DFT results

* NbSn₄S₈Se₂ (P3m1, trigonal): rev-vdW-DF2 ΔE_f -0.57 eV per atom
* hafnium tin selenide HfSn₃Se₈ (Cmmm, orthorhombic), at a pressure of 1 GPa: DFT-PBEsol volume 24.8 A^3/atom
* MnFeO3 (R3c): PBE+U largest local spin magnetic moment μ_spin 4.179 μ_B
* BiSbSe2I2 (Pmn21), -2.25% biaxial strain in the (010) plane: PBE+D3(BJ) a-axis lattice constant 4.058 Å, unit-cell edge length b 8.773 Å, lattice parameter c 10.25 Å, ρ_calc 6.756 g/cm³, average nearest-neighbor distance ⟨d_NN⟩ 2.868 Å, smallest first-neighbour distance of antimony 2.644 Å
* zirconium titanium silicide ZrTiSi₂ (Pmn2₁, orthorhombic), -0.8% equibiaxial strain in (010): DFT-PBE density of states within about 0.2 eV of the Fermi energy 0.303 states/eV per atom, strain energy per atom 1.908 meV per atom, mean in-plane stress σ_∥ (positive = tensile) -2.213 GPa
* W4S5Se3 (P3m1), -3% biaxial strain in the (0001) plane, other dimensions held: PBE+D3(BJ) harmonic average of the effective mass of holes over crystal directions 1.087 m₀, strain energy per atom 31.39 meV per atom, mean in-plane stress σ_∥ (positive = tensile) -9.568 GPa
* In₈Sb₅As₃ (Pm, monoclinic): DFT (LDA) volume 31.3 A^3/atom
* orthorhombic ZnSiN2 (Pna21): HSE06@PBE computed min. direct gap 4.987 eV
* W₃Ge₂Si₄ (Fmm2, orthorhombic): DFT (r2SCAN) computed bandgap 0.00 eV
* YSc2AlN4 (C2/m), +2% biaxial strain in the (100) plane: PET-OMat-S (machine-learned potential) volume 12.1 A^3/atom
* magnesium cadmium zinc sulfide MgCdZn₂S₄ (Amm2, orthorhombic), +3.6% equibiaxial strain in (010): TPSS computed min. direct gap 1.776 eV
* wilkmanite (trinickel tetraselenide), +4.5% equibiaxial strain in (010): LAK density of states within about 0.2 eV of the Fermi energy 0.637 states/eV per atom
* Cu₃NbSe₂S₂ (Cmm2, orthorhombic), +1% equibiaxial strain in (001): DFT-PBEsol computed bandgap 1.40 eV
* Mn-Zn compound MnZn₃ (Pm3̄m, cubic): DFT-PBE (remark: not the ground state) second-order elastic constant C11 121.3 GPa, second-order elastic constant C12 72.81 GPa, second-order elastic constant C44 77.62 GPa, ν_H 0.268, polycrystalline longitudinal sound velocity 4.479 km s⁻¹, shear sound speed (polycrystalline) 2.521 km s⁻¹
* M'-lutetium tantalate (P2/c, monoclinic), biaxially strained by +3% in the (001) plane, cell otherwise fixed: HSE06@PBE computed min. direct gap 6.363 eV
* SiGa (I4̄m2, tetragonal): DFT (r2SCAN) volume 16.8 A^3/atom
* barium cadmium mercury telluride Ba₂CdHgTe₄ (Pmn2₁, orthorhombic): DFT-PBE (remark: doubtful: it includes the strain energy of another functional's geometry) ΔE_f -1.00 eV per atom
* manganese bismuth telluride MnBi₂Te₄ (R3̄m, rhombohedral), -1.5% equibiaxial strain in (0001): rev-vdW-DF2 net magnetization 0.71 μ_B/atom
* bismuth arsenide Bi₅As₃ (R3m, rhombohedral): PET-OMAD-S (machine-learned potential) second-order elastic constant C44 21.17 GPa
* Ga₂CS (R3m, rhombohedral), under uniaxial strain of +2% in the [0001] direction, other dimensions fixed: DFT-PBE (remark: doubtful) average ε_∞ 8.049, directionally averaged long-wavelength refractive index 2.837
* SnHg₃Se₃Te (P4mm, tetragonal): rev-vdW-DF2 density of states within about 0.2 eV of the Fermi energy 0.366 states/eV per atom
* cubic zinc sulfide, biaxially strained by -3.6% in the (001) plane, cell otherwise fixed: DFT-PBE computed bandgap 2.29 eV; vs experiment: unstrained ZnS (cubic, F-43m): band gap = 3.68 eV (298 K)
* cobalt nickel tin sulfide CoNiSnS₄ (Cm, monoclinic): MACE-MPA-0 (machine-learned potential) volume 18.6 A^3/atom
* cadmium fluoride, ultrathin sheet: DFT (r2SCAN) E_vac − E_CBM 4.57 eV